Simulation summary

Crystal; Space group; Case; Theory; Remark; Result
α-cristobalite SiO2(101) with 2.4 OSiMe3 and 2.4 OH per nm²; -; "C atom (in C6H10; bonded to 2 C, and to Si of the surface) of reacted 3-hexyne (turned into C7H13 (with CH3 from the slab, on Si)), coverage 0.61 per nm²"; r²SCAN ΔSCF on r²SCAN+rVV10 geometries; "its lab check passed, but had no case like this; one of several forms of this termination; other products may be lower"; carbon 1s ionisation energy referred to the adsorbate-free surface's vacuum level after calibration against a single measured line 288.19 eV
melt-quenched amorphous InGaZnO4 (quench rate 3 K/ps); -; "12 O atoms (those within 4 Å of the defect) at an O vacancy holding one H (charge +1; as H on metal; the missing O was bonded to 2 In, 1 Ga and 1 Zn; nearest metals Ga at 1.6 Å, Zn at 2.0 Å, In at 2.2 Å, In at 2.6 Å and Zn at 3.3 Å)"; DFT-r2SCAN; "not checked against measurements; a learned potential made the glass; without the cell's charged background, about 0.2 eV higher per unit of positive charge"; mean initial-state chemical shift in O 1s binding energy with respect to the same sites in the defect-free host 0.20 eV
amorphous In-Ga-Zn oxide (In:Ga:Zn = 5:1:3); -; "O atom (bonded to 1 In, 1 Ga and 1 Zn; 3.22 Å from the defect) at an O vacancy (charge +2; the missing O was bonded to 2 In, 1 Ga and 1 Zn; nearest metals In at 2.3 Å, In at 2.3 Å, Zn at 2.5 Å, Ga at 2.9 Å and In at 3.3 Å)"; DFT-r2SCAN; "not checked against measurements; a learned potential made the glass; the structure isn't a minimum in HSE06; includes a lasting rearrangement of the glass; without the cell's charged background, about 0.2 eV higher per unit of positive charge; with the core hole its sign may differ"; "initial-state oxygen 1s core-electron binding energy minus its mean value in the film without defects -0.04 eV; initial-state ΔBE(O 1s) vs. the same atom without the defect -0.04 eV"
clean (010) face of orthorhombic NiSi (Pnma, shortest axis b); -; "surface Ni atom (bonded to H and 4 Si, and to Si of the adsorbate; 0.1 Å below the adsorbate-free surface's top heavy atom) beside reacted SiH2 (split into SiH (on Ni and Si) and H (on Ni)), coverage 0.89 per nm²"; r²SCAN ΔSCF on r²SCAN+rVV10 geometries; "its lab check passed, but had no case like this; the thin slab distorts; the surface is metastable, as it has a lower form; its calibration, in a metal, may not carry over; other products may be lower"; nickel 2p3/2 electron binding energy below the Fermi level after calibration against a single experimental peak 853.01 eV
a free-standing (100) film of 6 cation layers cut from polar orthorhombic (Pca21) Hf0.5Zr0.5O2; -; polar axis c, Hf and Zr in alternate planes, with 3 H2O taken up on each face per 26 Å² cell; PBEsol on r²SCAN+rVV10 geometries; "not checked against measurements; some molecules are loosely bound and turn easily; sensitive to the arrangement of H"; vacuum level step across the film (positive-polarization side minus negative-polarization side) -1.22 eV
graphitic-like hexagonal AlN (planarity enforced) with all-In cation columns along c making up 16.7% of the cation sites; -; stress-free, Al40In8N48 cell; HSE06 on r²SCAN+rVV10 geometries; this method missed its lab check; theoretical bandgap energy (counting any defect levels) 3.34 eV
Sr3In11; Immm; r2SCAN structure, axes a < b < c; DFT-PBEsol; -; ballistic conductance per unit area across the (111) plane 0.372 ×10¹⁵ S/m²
gaseous GaCl2(NSi2H6); -; name: dichloro(disilylamido)gallium; PBE0-D3(BJ)//ωB97X-D3(BJ); not checked against measurements; "adiabatic ionization potential 9.23 eV; vertical electron affinity (VEA) 0.29 eV; electron affinity E(optimized neutral) − E(optimized anion) 1.72 eV; vertical detachment energy (VDE) of the anion 3.09 eV"